DFT results

GaMe3 adsorbed on Ge(100)-(2×1), with one SH and one H on each dimer, and every SH on the same side of the row, adsorbed as the whole molecule, 0.78 per square nanometre by r²SCAN+rVV10 (remark: at best metastable, as a reacted form is lower in r2SCAN+rVV10) -> shortest bond length between an Ga atom of the adsorbate and an S atom of the surface 2.63 angstrom, largest-magnitude change in Ga-C bond length on adsorption (signed) 0.026 angstrom